DFT results

Within LDA, Ba2HFI2 [P-4m2] (1 + 1 superlattice) is found to have a formation energy of -2.53 eV/atom.

Within PBEsol, BaSrCa2Ag2 [C2/m] (2 + 2 superlattice) is found to have a formation energy of -0.14 eV/atom.

potassium titanium oxide (KTiO<sub>3</sub>) [C2/m] was studied in r²SCAN, where its formation energy equals -2.51 eV/atom.

Within r²SCAN, titanium tantalum vanadium germanide (TiTaV<sub>2</sub>Ge<sub>2</sub>) [P4mm] is found to have a formation energy of -0.55 eV/atom.